Simulation summary

| Compound | Space group | Case | Functional | Result | experiment |
|---|---|---|---|---|---|
| TaIrCoAl | P4mm | - | DFT (PBEsol) | electronic density of states near the Fermi level (within about 0.2 eV) 0.600 states/eV per atom; mean Fermi speed 4.602 10⁵ m/s; G_VRH 116.7 GPa; Young's modulus (Voigt–Reuss–Hill average) 301.6 GPa; C11 401.5 GPa; C12 147.2 GPa | - |
| Pb2Si3 | C2/m | - | optPBE-vdW | electronic density of states near the Fermi level (within about 0.2 eV) 0.084 states/eV per atom | - |
| TiNbNi | Ima2 | - | SCAN | electronic density of states near the Fermi level (within about 0.2 eV) 1.053 states/eV per atom | - |
| MnSnN2 | I-42d | keeping the ZnSnN2 lattice | DFT-LDA | electronic density of states near the Fermi level (within about 0.2 eV) 0.349 states/eV per atom; electron spin polarization in an energy window around E_F 36.42 %; largest local spin magnetic moment μ_spin 4.070 μB | - |
| Nb4ZnC2P | P-6m2 | - | AM05 | electronic density of states near the Fermi level (within about 0.2 eV) 0.307 states/eV per atom | - |
| HfNb4 | C2/m | - | optB86b-vdW | electronic density of states near the Fermi level (within about 0.2 eV) 1.473 states/eV per atom | - |
| LaPd3Au2 | P6/mmm | keeping the SrPd3Au2 lattice | DFT (PBEsol) | electronic density of states near the Fermi level (within about 0.2 eV) 0.414 states/eV per atom; isotropically averaged Drude plasma energy 4.149 eV; Drude ħω_p (ab-plane component) 3.286 eV; intraband plasma energy for polarisation parallel to the c axis 5.481 eV; directionally averaged resistivity–mean free path product 16.45 10⁻¹⁶ Ω m²; ρ_0λ within the basal plane 21.78 10⁻¹⁶ Ω m² | - |
| Fe3Ga | Immm | +2% axial strain along [010] at fixed cross-section | DFT (PBEsol) | electronic density of states near the Fermi level (within about 0.2 eV) 0.737 states/eV per atom; mean Fermi speed 3.042 10⁵ m/s; electron spin polarization in an energy window around E_F -24.50 %; largest local spin magnetic moment μ_spin 2.306 μB; strain energy 3.895 meV per atom; applied uniaxial stress (σ > 0 for tension) 5.495 GPa | unstrained Fe3Ga (Fm-3m): ordered moment = 2.18 μB (for Fe, 298 K, site D) |